{"formula": "TaNbP2 (010)", "sg": "Imm2", "case": "5.0 Å film", "xc": "DFT-LDA", "calculated band gap E_g [eV]": 0.00}